Computed values

tetragonal Sr₂HfTiO₆ (strontium hafnium titanium oxide) [I4/m], (100) surface plane, film 5.6 angstroms in thickness by GGA-PBEsol -> mean distance to the closest neighbouring atom 2.005 Å, film thickness measured between the outermost atomic centers 4.737 Å, minimum nearest-neighbour distance 1.761 Å
monoclinic Ni₃Al₂Sb₂ (nickel aluminum antimonide) [Cm], (010) surface plane, film 3.9 angstroms in thickness by GGA-PBE -> mean distance to the closest neighbouring atom 2.421 Å, film thickness measured between the outermost atomic centers 2.992 Å, minimum nearest-neighbour distance 2.342 Å
wurtzite ZnSe [P63mc], (11-20) surface, 10.1 Å film by GGA-PBE -> mean distance to the closest neighbouring atom 2.436 Å, film thickness measured between the outermost atomic centers 8.385 Å, minimum nearest-neighbour distance 2.394 Å
3R-MoSSe [R3m], nanosheet, N = 4 layers by PBE+D3(BJ) -> mean distance to the closest neighbouring atom 2.446 Å, out-of-plane distance between the outermost atoms 21.75 Å, average interlayer distance d 6.169 Å
In3Al2As5 [Imm2], (100) surface, 6.3 Å film by GGA-PBEsol -> mean distance to the closest neighbouring atom 2.521 Å, film thickness measured between the outermost atomic centers 4.877 Å, minimum nearest-neighbour distance 2.432 Å
rhombohedral Zr₂CN [R3̄m], (101̄0) surface plane, film 5.6 angstroms in thickness by GGA-PBEsol -> mean distance to the closest neighbouring atom 2.095 Å, film thickness measured between the outermost atomic centers 4.270 Å, minimum nearest-neighbour distance 2.056 Å
Al3P2As [P3m1], (11-20) surface, 5.9 Å film by GGA-PBEsol -> mean distance to the closest neighbouring atom 2.360 Å, film thickness measured between the outermost atomic centers 4.517 Å, minimum nearest-neighbour distance 2.322 Å
monoclinic WMo₂Ni₂ intermetallic [C2/m], (100) surface plane, film 7.9 angstroms in thickness by GGA-PBE -> mean distance to the closest neighbouring atom 2.558 Å, film thickness measured between the outermost atomic centers 6.572 Å, minimum nearest-neighbour distance 2.545 Å
PbSnS₂ (lead tin sulfide), nanosheet by GGA-PBE -> mean distance to the closest neighbouring atom 2.749 Å, out-of-plane distance between the outermost atoms 2.504 Å, a-axis length 7.029 Å, b-axis length 7.042 Å, average nearest-neighbor distance around S (CN = 4) 2.770 Å
GaAlN2 [Pmn21], (100) surface, 4.8 Å film by GGA-PBE -> mean distance to the closest neighbouring atom 1.851 Å, film thickness measured between the outermost atomic centers 3.264 Å, minimum nearest-neighbour distance 1.803 Å
α-Li₂O, (111) surface plane, film 16.0 angstroms in thickness by GGA-PBE -> mean distance to the closest neighbouring atom 2.000 Å, film thickness measured between the outermost atomic centers 14.64 Å, minimum nearest-neighbour distance 1.989 Å
BiSb₃Se₂TeS₃, nanosheet by GGA-PBEsol -> mean distance to the closest neighbouring atom 2.723 Å, out-of-plane distance between the outermost atoms 7.023 Å, a-axis length 4.002 Å, b-axis length 6.931 Å, average nearest-neighbor distance around Te (CN = 3) 2.981 Å, average nearest-neighbor distance around S (CN = 3) 2.680 Å
tetradymite-type Bi₂Se₂Te, nanosheet, 1 monolayer by PBE+D3(BJ) -> mean distance to the closest neighbouring atom 2.940 Å, out-of-plane distance between the outermost atoms 7.320 Å, a-axis length 4.197 Å
HfSn4S10 [C2/m], sheet, 2 layers by PBE+D3(BJ) (remark: doubtful: the k-mesh, or the interpolation on it, may be too coarse) -> mean distance to the closest neighbouring atom 2.566 Å, out-of-plane distance between the outermost atoms 8.790 Å, average interlayer distance d 5.773 Å
trigonal ZnCuSSe [P3m1], (112̄0) surface plane, film 7.6 angstroms in thickness by GGA-PBE -> mean distance to the closest neighbouring atom 2.292 Å, film thickness measured between the outermost atomic centers 6.087 Å, minimum nearest-neighbour distance 2.204 Å
orthorhombic Ti₃MoN₂ (titanium molybdenum nitride) [Imm2], (010) surface plane, film 6.2 angstroms in thickness by r²SCAN -> mean distance to the closest neighbouring atom 2.014 Å, film thickness measured between the outermost atomic centers 4.403 Å, minimum nearest-neighbour distance 1.945 Å
InGaBi2, (001) film, about 15 Å thick, with As for the outermost Bi by GGA-PBE -> mean distance to the closest neighbouring atom 2.932 Å, out-of-plane distance between the outermost atoms 12.68 Å, first-neighbor distance from a substitutional site to the film's host atoms 2.767 Å
rhombohedral Sc₂Se₂Te [R3m], nanosheet, N = 2 layers by rev-vdW-DF2 -> mean distance to the closest neighbouring atom 2.739 Å, out-of-plane distance between the outermost atoms 16.08 Å, average interlayer distance d 9.616 Å
monoclinic Li₂ScBiS₄ (lithium scandium bismuth sulfide) [C2/m], (010) surface plane, film 9.5 angstroms in thickness by GGA-PBE -> mean distance to the closest neighbouring atom 2.485 Å, film thickness measured between the outermost atomic centers 8.096 Å, minimum nearest-neighbour distance 2.325 Å
alpha-ZrSi [Pnma], (001) surface, 7.9 Å film by GGA-PBEsol -> mean distance to the closest neighbouring atom 2.550 Å, film thickness measured between the outermost atomic centers 6.766 Å, minimum nearest-neighbour distance 2.409 Å
ilmenite TiNiO₃, (0001) surface plane, film 4.5 angstroms in thickness by GGA-PBEsol (remark: not the ground state) -> mean distance to the closest neighbouring atom 1.812 Å, film thickness measured between the outermost atomic centers 3.258 Å, minimum nearest-neighbour distance 1.763 Å
rhombohedral NbSSe [R3m], nanosheet, N = 4 layers by PBE+D3(BJ) -> mean distance to the closest neighbouring atom 2.507 Å, out-of-plane distance between the outermost atoms 21.43 Å, average interlayer distance d 6.059 Å
Ruddlesden-Popper PbBa₂O₄ [I4/mmm], (001) surface plane, film 13.4 angstroms in thickness by GGA-PBE -> mean distance to the closest neighbouring atom 2.339 Å, film thickness measured between the outermost atomic centers 11.04 Å, minimum nearest-neighbour distance 2.153 Å
rhombohedral Ca₂P (calcium phosphide) [R3̄m], (101̄1) surface plane, film 7.1 angstroms in thickness by GGA-PBEsol -> mean distance to the closest neighbouring atom 2.745 Å, film thickness measured between the outermost atomic centers 4.303 Å, minimum nearest-neighbour distance 2.710 Å